With DFT (r2SCAN), we obtain for Si on As's site next to a vacancy of Ga in zinc-blende GaAs [F-43m] (net spin 0 μB at charge 0 and 1 μB at charge -1) (remark: it has rearranged away from the named sites; the same atoms are lower as another defect; one charge is never the lowest (negative U)) a generalized coordinate change ΔQ, charge states 0/-1 of 11.54 amu^½ Å and a largest atom displacement on changing charge state, 0/-1 of 1.59 Å.
With PBEsol on r2SCAN geometries, we obtain for the recoil ejection of H2O from the surface of SiO2 α-quartz (0001) with 9.7 Q2 silanols per nm², subsequently modified by adding 0.7 HF per nm² (kick along the outward normal to the group H2O as a whole, which has no covalent bonds to the surface and whose O lies 0.68 Å below the highest atom, 1.44 nm² cell at 0 K) (remark: not checked against measurements) a ΔE for removal of neutral H2O to infinity (all atoms frozen) of 0.78 eV.
With r2SCAN+rVV10, we obtain for Y-doped monoclinic HfO2 (P21/c) with Y on 12.5% of cation sites and charge-compensating vacancies on 3.12% of O sites (clamped to the polar phase's (001) plane at -2% biaxial strain, in its own lowest orientation, one quasi-random Hf28Y4O62 cell) a cell volume normalised by the number of cation sites of 33.93 Å³ and a (σ_xx + σ_yy)/2 with z along the plane normal, tensile positive of -9.6 GPa.
Calculations on polar orthorhombic HfO2 (space group 29) with cation-site Gd at 6.25% and compensating O vacancies on 1.56% of the O sublattice ((111) film at +2% biaxial strain, one quasi-random Hf30Gd2O63 cell, uniform polarization reversal with the polar and spacer layers swapping roles) with r2SCAN+rVV10 (remark: not checked against measurements) yield an energy of the polarization-reversed state with respect to the starting state, for a fixed dopant arrangement of 12.2 meV per formula unit, a ferroelectric polarization P_s along c, half of the total reversal 2P_s of 42.4 μC/cm² and a spontaneous polarization along the film normal of 24.1 μC/cm².
Calculations on an In atom (with a share of the trapped electrons; neighbours O at 2.10, 2.10, 2.29, 2.42 and 2.51 Å; nearest metal In at 2.88 Å; 3.04 Å from the defect) at interstitial H (charge -1; as a hydroxyl; nearest metals Ga at 2.5 Å, In at 2.6 Å, In at 2.7 Å, In at 3.0 Å and In at 3.2 Å) in non-crystalline In–Ga–Zn oxide with [In]:[Ga]:[Zn] = 2:3:1 with DFT (r2SCAN) (remark: a learned potential made the glass; it may ionize in a larger cell; metals trap two of the electrons, and in HSE06 such forms are almost never as stable as charge +1) yield an increase in s-electron count within the atomic sphere relative to the same atom without the defect of 0.12.
Calculations on a near-interface oxygen vacancy in the a-Al2O3/SnO(001) stack (0.8 Å into the amorphous Al2O3 from interface 2, at a site bonded to 2 Al) with HISS (remark: one site in one model; shallow levels aren't counted; includes a wider rearrangement of the stack; a lower structure may be missing) yield a stable defect charge at E_F − E_V = 0, with E_V that of SnO of 2 e and a q (E_F at SnO CBM) of 0.00 e.
With HSE06-D3(BJ)//r2SCAN+rVV10 with a CCSD(T) cluster correction, we obtain for the etch step (*Ge)(*Si)GeF2 + HF(g) → (*Ge)GeF3 + *SiH (HF breaking the Ge-Si back bond; once the site has reacted with 1 F2) on Si0.5Ge0.5(100)-(2×1), with one F on each dimer atom (at the Ge that starts bonded to F at 1.72, F at 1.78, Si at 2.40 and Ge at 2.43 Å, whose 2.40 Å bond breaks, 1.22 nm² cell) (remark: r2SCAN+rVV10 missed its lab check on barriers; one random arrangement of the alloy) a reaction barrier measured from the adsorbed initial state of 2.36 eV, a barrier height relative to the separated reactants of 1.92 eV and a backward barrier of 2.06 eV.
Calculations on iron incorporated on the tin sublattice in cassiterite (tin dioxide) (net spin 4 μB at charge 0 and 5 μB at charge -1) with DD-r2SCAN (remark: such values missed their lab check) yield a free-to-bound emission linewidth at 0 K (electron capture in charge state 0) of 0.60 eV.
Calculations on an O atom (bonded to 3 In and 1 Zn; 3.02 Å from the defect) at an O vacancy (charge 0; the missing O was bonded to 3 In and 1 Zn; nearest metals In at 1.8 Å, In at 2.1 Å, Zn at 2.4 Å, In at 2.4 Å and Ga at 2.9 Å) in amorphous In-Ga-Zn oxide (In:Ga:Zn = 3:1:1) with DFT (r2SCAN) (remark: not checked against measurements; a learned potential made the glass; with the core hole its sign may differ) yield an initial-state oxygen 1s core-electron binding energy minus its mean value in the film without defects of -0.20 eV and an O 1s BE shift (initial state only, same atom, defective minus pristine) of 0.14 eV.
Calculations on InN (P63mc) with O on 6.25% of the N sites (2.0×10²¹ cm⁻³) (periodic array of neutral dopants, at the undoped r2SCAN lattice, no spin-orbit coupling) with LAK on r2SCAN geometries (remark: not checked against measurements) yield a Fermi energy measured from the bottom of the conduction band of 1.986 eV.
With HISS, we obtain for an interstitial hydrogen atom neighboring magnesium incorporated on the aluminum sublattice in wurtzite aluminum nitride [P6_3mc] (net spin 1 μB at charge -1 and 0 μB at charge -2) (remark: one charge is never the lowest (negative U); the pair isn't bound at some charges) a generalized coordinate change ΔQ, charge states -1/-2 of 1.54 amu^½ Å and a largest atom displacement on changing charge state, -1/-2 of 0.32 Å.
Calculations on a Ga atom (bonded to 4 O; 3.55 Å from the defect) at an O vacancy (charge 0; the missing O was bonded to 3 Ga; nearest metals Ga at 1.4 Å, Ga at 1.7 Å, Ga at 2.3 Å, Ga at 3.3 Å and Ga at 3.4 Å) in non-crystalline Ga2O3 with DFT (r2SCAN) (remark: such values missed their lab check; a learned potential made the glass; includes a lasting rearrangement of the glass) yield a nuclear quadrupole coupling constant C_Q of ⁷¹Ga of -17.1 MHz and an electric field gradient asymmetry parameter of 0.74.
Calculations on tantalum incorporated on the zinc sublattice in Zn4SeS3 [P-43m] (an ordered alloy) with DFT (r2SCAN) (remark: the spin is unsure) yield an unpaired electron number in the q = +3 state of 0.0, an unpaired electron number in the q = +2 state of 1, an unpaired electron number in the q = +1 state of 2, an unpaired electron number in the q = 0 state of 3, an unpaired electron number in the q = -1 state of 2 and a local magnetic moment on the Ta atom in charge state +2, within its PAW sphere of 0.66 Bohr magnetons.
Calculations on the gas-phase ligand exchange Pt(CH3)2(cod) + SiH2Cl2 → PtH(CH3)(cod) + SiHCl2CH3 (cod: 1,5-cyclooctadiene) with ωB97X-D3(BJ) yield an entropy of the singlet transition state for step 2 of 2 relative to the separated reactants at 298 K and 1 bar of -180.7 J/(mol K) and a ΔE_ZPE (separated reactants → transition state of singlet step 2 of 2) of 4.8 kJ/mol.
Calculations on a gain peak (mostly the C-H stretch of CH bonded to two C, Ir and Ru) in the infrared difference spectrum (after less before, reacting groups only, field normal to the surface, 20 cm-1 line width) of the step Ru(EtCp)2 → C14H17Ru* + H* (Ru(EtCp)2 dissociates at a C-H bond of an ethyl's CH3) on uncovered (111) face of iridium (1.0 nm² cell) with r2SCAN+rVV10 (remark: such values missed their lab check in r2SCAN+rVV10; the product may have lower forms) yield a ν̃_harm of 2562 cm⁻¹.
Calculations on the reaction Sr-O + HCl → Sr-Cl + H-O of one molecule with one Sr-O bond in glassy SrTiO3 (at one 2.5 Å bond picked as typical, with the attacked Sr bonded to 8 O, and the leaving O to 1 Ti and 3 Sr at angles of 94°, 106° and 114° to the bond) with PBE0-D3(BJ) on r2SCAN+rVV10 geometries (remark: a learned potential made the glass; the molecule falls apart with no barrier; the attacked bond doesn't fully break) yield a calculated E_g (supercell, Γ, product state) of 5.48 eV.
Calculations on an O atom (bonded to 1 In and 3 Zn at 1.97 to 2.23 Å) in amorphous ternary oxide containing indium and zinc in a mole ratio of 1 to 1 (defect-free, quenched sample 5) with LAK on r2SCAN geometries (remark: such values missed their lab check; a learned potential made the glass) yield a NQCC C_Q for ¹⁷O of -1.70 MHz.
Calculations on an ordered monolayer of the alkene C6H12 (Ge-H* + R-CH=CH2 → Ge-CH2CH2R*, R = butyl) on Ge(111) with every atop Ge site capped by one H atom (4.81 molecules per nm², 2 per cell) with rev-vdW-DF2 (remark: this kind of calculation missed its lab check) yield a SAM thickness (uncoated surface's top atom to molecules' top atom, H atoms excluded) of 7.1 Å.
With PBEsol on r2SCAN+rVV10 geometries, we obtain for a shorted capacitor of wurtzite Al0.86Sc0.14N (0001) between WSi2(110) electrodes (8 cation planes thick, ordered alloy with zigzag chains of the rarer cation, tetragonal WSi2 strained to fit the film, abrupt single-domain model) (remark: the same calculation in r2SCAN+rVV10 missed its lab check; the electrode is strained by up to 7.7%; an electrode reconstructed; includes any change in the interface's bonding) an electron barrier change ΔΦ_n upon polarization switching (away from the electrode minus toward it) of -0.39 eV.
Calculations on gaseous Sc(vinyl)3 (name: trivinylscandium) with binary-encounter-Bethe (BEB) theory on Hartree-Fock orbitals with an ωB97M-V threshold (remark: not checked against measurements) yield a total ionization cross section at an incident electron energy of 70 eV of 18.6 Å², a total ionization cross section at an incident electron energy of 100 eV of 18.0 Å², a total ionization cross section at an incident electron energy of 200 eV of 14.1 Å², a total ionization cross section at an incident electron energy of 500 eV of 8.18 Å² and a total ionization cross section at an incident electron energy of 1000 eV of 4.94 Å².
With LAK ΔSCF on r2SCAN geometries, we obtain for an In atom (neighbours O at 2.18, 2.19, 2.22, 2.23 and 2.37 Å; H at 1.76 Å; nearest metal Ga at 3.11 Å; 1.76 Å from the defect) at interstitial H (charge -1; as H on metal; nearest metals In at 1.8 Å, Ga at 2.9 Å, Ga at 3.0 Å, Ga at 3.2 Å and Ga at 3.3 Å) in amorphous ternary oxide containing indium and gallium in a mole ratio of 1 to 1 (remark: not checked against measurements; a learned potential made the glass; usually not the lowest form at this charge; without the cell's charged background, about 0.2 eV higher per unit of positive charge) an In 3d core-level shift (CLS) from the mean In binding energy in the pristine film of -0.67 eV.
Calculations on gaseous Ta(NEtMe)2 (name: bis(ethylmethylamido)tantalum) with binary-encounter-Bethe (BEB) theory on G0W0 levels//ωB97X-D3(BJ) (remark: not checked against measurements) yield a total ionization cross section at an incident electron energy of 50 eV of 30.1 Å², a total ionization cross section at an incident electron energy of 70 eV of 31.0 Å², a total ionization cross section at an incident electron energy of 100 eV of 29.6 Å², a total ionization cross section at an incident electron energy of 200 eV of 22.9 Å², a total ionization cross section at an incident electron energy of 500 eV of 13.2 Å² and a total ionization cross section at an incident electron energy of 1000 eV of 7.96 Å².
Calculations on carbon incorporated on the silicon sublattice neighboring carbon incorporated on the nitrogen sublattice in beta-silicon nitride (in its lowest form at each charge) with hybrid DFT (HSE06) (remark: the supercell may bias an open shell's anisotropy; not checked against measurements) yield a formation energy change ΔE_form of the defect in charge state 0 for a -1.5% hydrostatic change in cell volume of -185 meV, a formation energy change ΔE_form of the defect in charge state 0 for a +1.5% hydrostatic change in cell volume of 177 meV, an E_form(ε_biax = -2%) − E_form(ε_biax = 0), (001) plane, q = 0 of -263 meV, an E_form(ε_biax = +2%) − E_form(ε_biax = 0), (001) plane, q = 0 of 196 meV, an E_form(ε = -1%) − E_form(ε = 0), uniaxial σ ∥ [100], q = 0, lowest-energy orientation of -53 meV and an E_form(ε = +1%) − E_form(ε = 0), uniaxial σ ∥ [100], q = 0, lowest-energy orientation of 12 meV.
Calculations on zinc at a substitutional site neighboring indium at a substitutional site in diamond cubic silicon [Fd-3m] (net spin 1 μB at charge 0 and 0 μB at charge -1) with HISS (remark: this method missed its lab check) yield a (0/-) acceptor level above the valence band of 0.33 eV and a (0/-) acceptor level below the conduction band of 1.09 eV.